{"formula": "As2Sn2Sr", "sg": "P-3m1, trigonal", "xc": "hybrid DFT (HSE06)", "computed energy band gap [eV]": 0.1}
{"formula": "Cu6Eu2P5", "sg": "I4/mmm, tetragonal", "xc": "DFT (r2SCAN)", "magnetic moment [μ_B/atom]": 1.0}
{"formula": "dolomite-type B2CrO6Tm", "xc": "DFT (PBE)", "shear modulus of elasticity [GPa]": 78, "Young's modulus of elasticity [GPa]": 202}
{"formula": "vacancy-ordered double perovskite rubidium hexabromotellurate(IV)", "sg": "Fm-3m, cubic", "xc": "AFQMC on cohesion (with the RPA's size correction)", "E_coh (AFQMC) [eV per atom]": 2.56, "ratio of the correlation contribution to the total cohesive energy [%]": 50}
{"formula": "AcAu2", "sg": "I41/amd, tetragonal", "xc": "DFT (r2SCAN)", "volume [Å3/atom]": 27}
{"formula": "Li3Nb4O8", "sg": "P2/m", "xc": "DFT (r2SCAN)", "volume [Å3/atom]": 10}
{"formula": "AlEu2O6Ta", "sg": "I4/m, tetragonal", "xc": "DFT (PBE)", "density ρ [g/cm3]": 8.42, "energy above the lowest-energy combination of other phases [meV/atom]": -17, "cohesive energy per atom [eV per atom]": 6.43}
{"formula": "Bi2LiO6Os", "sg": "R3, rhombohedral", "xc": "DFT (r2SCAN)", "computed Eg^dir [eV]": 1.23}
{"formula": "EuGeO6Ta", "sg": "P312, trigonal", "xc": "DFT (r2SCAN)", "site magnetic moment (max.) [μ_B]": 5.98, "magnetization [T]": 0.62, "min(E_non-FM) − EFM [meV per magnetic atom]": 1}
{"formula": "Sc5Sn3", "sg": "Pbam", "xc": "DFT (r2SCAN)", "remark": "the magnetic order is undecided", "site magnetic moment (max.) [μ_B]": 0.53, "magnetization [T]": 0.14, "absolute spin polarisation at the Fermi level [%]": 42, "min(E_non-FM) − EFM [meV per magnetic atom]": 4}
{"formula": "HfCoGe", "sg": "Pnma", "xc": "DFT (PBE)", "computed energy band gap [eV]": 0.0}
{"formula": "thorium oxydifluoride", "sg": "P21/m, monoclinic", "xc": "DFT (r2SCAN)", "formation energy from the elements [eV per atom]": -4.3, "experiment": "ThOF2 (phase not stated): formation enthalpy -1665.2 kJ/mol (298 K)"}